Within r2SCAN meta-GGA, Au$_{2}$PdPt$_{4}$ (Cmmm) is found to have a lightness (L*) of 87, an a* of 0.00, a yellowness (b*) of 4 and a CIELAB chroma C* of 4.